the reaction HCOOH* → COOH* + H* on Ru(0001) precovered with 0.6 cymene per nm², 1.59 nm² cell, cymene: p-cymene by harmonic transition-state theory on optB88-vdW//rev-vdW-DF2 (remark: the same calculation in rev-vdW-DF2 missed its lab check on clean surfaces' barriers) -> log10 of the forward rate constant in s⁻¹ (200 °C) 9.8, log10 of the forward rate constant in s⁻¹ (300 °C) 10.3, log10 of the forward rate constant in s⁻¹ (400 °C) 10.6, log10 of the backward rate constant in s⁻¹ (300 °C, per site at unit coverages) 3.1
HCOOH(ads) → HCOO(ads) + H(ads) on the Ir(100) surface by r²SCAN+rVV10//rev-vdW-DF2 (remark: not checked against measurements) -> reaction energy (each species adsorbed separately) -0.95 eV
(100) silicon with a 2×1 dimer reconstruction and every dimer atom singly F-terminated, etch step (*Si)2(*SiF)Si• + SF4(g) → (*Si)2(*SiF)SiF + SF3(g) (the dangling bond taking F from SF4), 1.18 nm² cell by HSE06-D3(BJ)//r²SCAN+rVV10 (remark: a structure isn't fully relaxed; its k-points omit Γ, so the gap may be too wide) -> computed gap of the thin slab with its surface states (after the step, with any gaseous product gone) 1.88 eV, highest occupied level of the slab (after the step, with any gaseous product gone, relative to vacuum) -7.14 eV, lowest unoccupied level of the slab (after the step, with any gaseous product gone, relative to vacuum) -5.25 eV
Al-doped antipolar orthorhombic Pbca ZrO2 with 12.5% Al on the cation sites and 3.12% charge-compensating O vacancies on the O sites, clamped to the polar phase's (111) plane at 0% biaxial strain, in its own lowest orientation, one quasi-random Zr28Al4O62 cell by r²SCAN+rVV10 (remark: not checked against measurements) -> shortest edge of the pseudocubic cell 5.006 Å, middle edge of the pseudocubic cell 5.070 Å, longest edge of the pseudocubic cell 5.190 Å
layered hexagonal (held flat) GaN with In on 16.7% of the cation sites, clamped to the wurtzite phase's (0001) plane at -2% biaxial strain, one quasi-random Ga40In8N48 cell by HSE06 on r²SCAN+rVV10 geometries (remark: not checked against measurements) -> energy relative to the wurtzite film 632.5 meV per formula unit
α-quartz silicon dioxide (P3_221), Sn_{Si}–Hf_{Si}, charge -1, spin 1/2, about C1 symmetry, nucleus: O with 1 Si at 1.59 Å and 1 Sn at 1.99 Å, 1.99 Å from the atom with the most spin by HSE06 hybrid DFT (remark: a lower, rearranged state exists) -> isotropic ¹⁷O hyperfine coupling a -50.3 MHz, axial ¹⁷O hyperfine coupling b (A∥ = a + 2b) -9.56 MHz, quadrupole coupling eQVzz/h of ¹⁷O -4.17 MHz, field-gradient asymmetry η 0.70, net spin on the atom (in its Voronoi cell) 0.060 electrons, net s spin on the atom (in its PAW sphere) 0.006 electrons
clean AlN(000-1)-(2×2) surface with Al adatoms, reaction GeH4(g) → GeH3* + H* (dissociative adsorption; GeH3 goes to the Al adatom and H to the N rest atom) at an adatom and the nearest rest atom (bare Al and bare N), 1.00 nm² cell by rev-vdW-DF2//r²SCAN+rVV10 (remark: not checked against measurements) -> adsorption energy before reaction (negative if bound) -0.52 eV, reaction energy (from the separated reactants to the product, at the best site found) -2.71 eV
amorphous In-Ga-O with In:Ga = 2:1, O atom (neighbours In at 2.08 Å (which has 5 O), In at 2.10 Å (6 O), In at 2.24 Å (6 O); 2.49 Å from the defect) at an O vacancy (charge 0; the missing O was bonded to 4 In; nearest metals In at 1.9 Å, In at 2.1 Å, In at 2.2 Å, In at 2.6 Å and In at 3.6 Å), 1 eV broadening, energy scale calibrated to ZnO's measured peak by r²SCAN with half a core hole (remark: not checked against measurements; a learned potential made the glass; it may ionize in a larger cell) -> peak cross-section of the O K-edge absorption (1st of 3 peaks) 1.22 Mb, peak cross-section of the O K-edge absorption (2nd of 3 peaks) 0.74 Mb, peak cross-section of the O K-edge absorption (3rd of 3 peaks) 0.73 Mb